Calculated properties

Within r2SCAN+rVV10, PdCoMn2 (P4/mmm, no. 123) (+2% uniaxial strain along [001]) is found to have a calculated bandgap energy of 0.00 eV.

Zn4SeTe3 (I-42m) was studied in HSE06@PBE, where its calculated bandgap energy equals 2.01 eV.

TlRbYb2S2Se2 (R3m, no. 160) (-1.2% biaxial strain in the (0001) plane) was studied in r2SCAN, where its calculated bandgap energy equals 0.00 eV.

ordered Ga0.8Al0.2As (Cm, no. 8) was studied in HSE06@PBE, where its calculated bandgap energy equals 1.14 eV. Measurements on Ga0.8Al0.2As (alloy, F-43m) find a band gap of 1.7 eV (film, host layers of quantum well solar cell).

ordered Ge2.5Si0.5N4 (Pm, no. 6) was studied in PBE+D3(BJ), where its calculated bandgap energy equals 2.15 eV.

Within PBEsol, ReCsN2F2 (C2/c, no. 15) (-2% uniaxial strain along [100]) is found to have a calculated bandgap energy of 1.03 eV.

Within HSE06@PBE, SnHfCs4Cl12 (R-3m, no. 166) (+3% biaxial strain in the (10-10) plane) is found to have a calculated bandgap energy of 4.32 eV.

Within HSE06@PBE, Cd3SeTe2 (P3m1, no. 156) is found to have a calculated bandgap energy of 1.02 eV.

Within PBEsol, zinc-blende ZnSe (F-43m) is found to have a calculated bandgap energy of 1.23 eV. In the lab, ZnSe (F-43m) shows a band gap of 2.67 eV (300 K, direct).

Within HSE06, hexagonal GaN is found to have a calculated bandgap energy of 2.94 eV. Experimentally, GaN (P63mc) has a band gap of 3.39 eV (wurtzite, 298 K).

ordered Sn0.5Ge0.5N (Ima2, no. 46) (+1% biaxial strain in the (001) plane) was studied in HSE06@PBE, where its calculated bandgap energy equals 1.17 eV.

Within HSE06, Pb2SbBr (P3m1, no. 156) (on the lattice of Pb2SbI) is found to have a calculated bandgap energy of 0.70 eV.